DFT results

Task: estimate the PBEsol on r2SCAN+rVV10 geometries result for perovskite SrZrO3 with 2 Sn for Zr in 8 formula units (one quasi-random cell, stress-free, space group P21/m, pseudocubic axes a ≤ b ≤ c) (remark: not checked against measurements).
Answer: average Born effective charge of Zr along the a axis 5.95 e, mean Born effective charge Z*_bb of Zr 5.80 e, mean zirconium Born dynamical charge along c 5.77 e, average Born effective charge of O along the a axis -2.67 e, mean Born effective charge Z*_bb of O -2.67 e and mean oxygen Born dynamical charge along c -2.67 e